r²SCAN run on La2PtCuSn4 (space group Amm2), (001) surface, ending in half a plane of Sn over Sn and La finished: vacuum work function = 4.78 eV
r²SCAN run on Ca5Ge3(112) surface (space group I4/mcm, No. 140), Ca-terminated, with 2 Ca beneath finished: vacuum work function = 2.73 eV
r²SCAN run on Mn4Co3 (space group R-3), (10-11) surface, ending in Mn over Co, Mn, Co and Mn finished: vacuum work function = 4.03 eV
r²SCAN run on BaPt4Si4 (space group I4/m), (100) surface, ending in Ba over 2 Si finished: vacuum work function = 2.57 eV
r²SCAN run on Al4PtIr3La2(100) surface (space group P-4m2, No. 115), LaIr2Al2-terminated, with LaIrPtAl2 beneath finished: vacuum work function = 3.78 eV
r²SCAN run on YRhSi (space group Pnma), (001) surface, ending in Y over Si finished: vacuum work function = 2.62 eV
r²SCAN run on InZn3Sr3(010) surface (space group Cmcm, No. 63), terminated by 2 Sr, with Zn beneath finished: vacuum work function = 2.16 eV
r²SCAN run on Ag2Sr(101) surface (space group Imma, No. 74), terminated by 2 Ag, with Sr beneath finished: vacuum work function = 3.88 eV
r²SCAN run on beta-LiAl (space group Fd-3m), (110) surface, ending in LiAl over LiAl finished: vacuum work function = 4.09 eV
r²SCAN run on Ba3Al2SnSi (space group Imm2), (001) surface, ending in Ba over Sn finished: vacuum work function = 1.69 eV
r²SCAN run on ZrNb2C3 (space group Immm), (101) surface, ending in ZrC over NbC finished: vacuum work function = 2.71 eV
r²SCAN run on Cu3AsSe4 (space group I-42m), (110) surface, ending in CuAsSe2 over Cu2Se2 finished: vacuum work function = 5.46 eV